Simulation summary

Compound, Space group, System, Functional, DOS within ~0.2 eV of E_F [states/eV per atom]
VMo2C2, R-3m, "(11-20) surface, 7.4 Å film", PBEsol, 0.744
orthorhombic trinickel phosphide(001) slab, #63, d_slab = 6.6 Å, HISS, 0.320
YIr2GaSi, P4/nmm, "(100) surface, 6.1 Å film", HSE06, 0.333
trigonal GeILa, #164, -, SCAN+rVV10, 0.312
hexagonal AlAuHf(10-10) slab, #189, d_slab = 17.5 Å, HSE06, 0.371
La6PSb5, C2/m, "(010) surface, 20.3 Å film", r2SCAN+SOC, 0.205
monoclinic B2NiRh3(100) slab, #12, d_slab = 10.9 Å, r2SCAN, 0.837
Ag8Cu, -, "(100) thin film, thickness ≈ 9 Å, indexed as {731} in the underlying cubic cell, Pd substituted for the outermost Ag", HSE06, 0.277
tetragonal GaRhZr4(100) slab, #97, d_slab = 13.3 Å, HSE12, 0.537
GeSi5Ta3, -, "(001) thin film, t_film ≈ 13 Å, surface ∥ parent {0001}_hex, Pt replacing the outermost Si", r2SCAN+rVV10, 0.511
tetragonal N4NbTi4(100) slab, #87, d_slab = 13.3 Å, r2SCAN+rVV10, 0.489
trigonal C2TiW(10-10) slab, #157, d_slab = 14.8 Å, HISS, 0.242